Calculated properties

1. wurtzite BeTe [P63mc], at 600 K: DFT-r2SCAN third-order force as a percentage of the second-order force for classical thermal displacements 24, percentage contribution of four-phonon processes to the scattering of heat-carrying phonons 27, wave-like tunneling share of κ_L in percent 0.00
2. BaCo2(PO4)2 [R-3], at 300 K: r2SCAN+U third-order force as a percentage of the second-order force for classical thermal displacements 14, percentage contribution of four-phonon processes to the scattering of heat-carrying phonons 8, wave-like tunneling share of κ_L in percent 7
3. monoclinic SnMoO2 [P2/c], at 300 K: r2SCAN+U+rVV10 third-order force as a percentage of the second-order force for classical thermal displacements 18, percentage contribution of four-phonon processes to the scattering of heat-carrying phonons 17, wave-like tunneling share of κ_L in percent 2
4. ZnIn2SnAs4 [I-42m], at 600 K: r2SCAN+rVV10 third-order force as a percentage of the second-order force for classical thermal displacements 25, percentage contribution of four-phonon processes to the scattering of heat-carrying phonons 25, wave-like tunneling share of κ_L in percent 2
5. orthorhombic CaSF [Cmce], at 600 K: DFT-r2SCAN third-order force as a percentage of the second-order force for classical thermal displacements 28, percentage contribution of four-phonon processes to the scattering of heat-carrying phonons 17, wave-like tunneling share of κ_L in percent 27
6. hexagonal RbPbIO6 [P6322], at 300 K: DFT-r2SCAN third-order force as a percentage of the second-order force for classical thermal displacements 14, percentage contribution of four-phonon processes to the scattering of heat-carrying phonons 11, wave-like tunneling share of κ_L in percent 4
7. rhombohedral Mg3Ga2Se6 [R3], at 600 K: r2SCAN+rVV10 third-order force as a percentage of the second-order force for classical thermal displacements 28, percentage contribution of four-phonon processes to the scattering of heat-carrying phonons 15, wave-like tunneling share of κ_L in percent 8
8. trirutile iron(II) tantalate, at 300 K: r2SCAN+U third-order force as a percentage of the second-order force for classical thermal displacements 15, percentage contribution of four-phonon processes to the scattering of heat-carrying phonons 11, wave-like tunneling share of κ_L in percent 9